Simulation summary

According to collision-limit rate theory on PW6B95-D3(BJ)//ωB97X-D3(BJ), the gas-phase protolysis Rh(hfac)(CO)2 + H2O2 → Rh(OOH)(CO)2 + Hhfac (Hhfac: hexafluoroacetylacetone (enol), hfac: hexafluoroacetylacetonate) (remark: the same calculation in ωB97M-V missed its lab check on rates; no saddle was found, and the real rate may be far lower; a second search found a slower path, over a saddle) has a log10 k∞ at 100 °C (upper limit, k∞ in cm³ molecule⁻¹ s⁻¹) of -21.7, a log10 k∞ at 200 °C (upper limit, k∞ in cm³ molecule⁻¹ s⁻¹) of -18.7, a log10 k∞ at 300 °C (upper limit, k∞ in cm³ molecule⁻¹ s⁻¹) of -16.7 and a log10 k∞ at 400 °C (upper limit, k∞ in cm³ molecule⁻¹ s⁻¹) of -15.3.
At the rev-vdW-DF2//r2SCAN+rVV10 level, CF3(ads) on bare monoclinic-phase HfO2(-111) (molecular adsorbate, areal density 0.76 nm⁻²) (remark: not checked against measurements) shows an adsorption energy, defined as E(adsorbate/surface) − E(surface) − E(free adsorbate) of -1.16 eV.
At the HISS level, an O vacancy with added 2 H near the interface of Si4O5N2 on Si(001) (0.3 Å into the amorphous Si4O5N2 from interface 1) (remark: one site in one model; one charge is only metastable; its depth differs with its charge; the same calculation in HSE06 missed its lab check) shows a +1/0 CTL with respect to the VBM of Si of -0.78 eV.
At the r2SCAN with HSE06 band edges level, a rhodium substitutional on strontium in cubic strontium titanium oxide (Pm-3m, No. 221) (remark: less sure for a partly filled d or f shell; the host's gap is unsure) shows a triple donor level (2+/3+) above Ev of 0.70 eV, a triple donor level (2+/3+) below Ec of 2.63 eV, a double donor level (+/2+) above Ev of 0.97 eV and a double donor level (+/2+) below Ec of 2.36 eV.
According to r2SCAN ΔSCF, an In atom (neighbours O at 2.01, 2.05, 2.09, 2.18 and 2.37 Å; nearest metal Ga at 3.20 Å; 2.63 Å from the defect) at interstitial H (charge +1; as a hydroxyl; nearest metals Ga at 2.4 Å, Zn at 2.5 Å, In at 2.6 Å, In at 2.8 Å and Zn at 3.4 Å) in amorphous indium gallium zinc oxide with an atomic ratio of In:Ga:Zn = 1:4:1 (remark: not checked against measurements; a learned potential made the glass; without the cell's charged background, about 0.2 eV higher per unit of positive charge) has an In 3d binding energy relative to the average for indium in the defect-free film of 0.13 eV.
At the LAK on r2SCAN geometries level, an O atom (bonded to 1 In, 1 Ga and 1 Zn; 3.25 Å from the defect) at an O vacancy (charge +2; the missing O was bonded to 2 Ga; nearest metals Ga at 1.6 Å, Ga at 2.7 Å, Zn at 2.8 Å, Ga at 3.1 Å and In at 3.5 Å) in amorphous indium gallium zinc oxide with an atomic ratio of In:Ga:Zn = 1:3:2 (remark: such values missed their lab check; a learned potential made the glass; includes a lasting rearrangement of the glass) shows an oxygen-17 quadrupolar coupling C_Q of 4.17 MHz.
At the r2SCAN+rVV10 on rescaled PBEsol geometries level, an atomic F adsorbate on the (111)-oriented surface of cobalt metal (Fm-3m, No. 225) (unreconstructed (332) vicinal face with 11.3 Å terraces, close-packed B ledges (triangular microfacets) decorated with one fluorine atom per 7.3 Å, each attached to 2 Co of the ledge's top edge) (remark: not checked against measurements) shows an energy relative to the most stable terrace site of -0.49 eV.
According to RPBE on r2SCAN geometries, vacancy-mediated migration of platinum in vanadium aluminium carbide (P63/mmc, No. 194) (substituting for Al, as a complex with a vacant Al site) (remark: not checked against measurements; activation energies built on it missed their lab check) has a barrier to migration parallel to the (001) plane of 0.89 eV and an energy of the highest solute–vacancy exchange transition state above the lowest-energy solute–vacancy pair of 0.89 eV.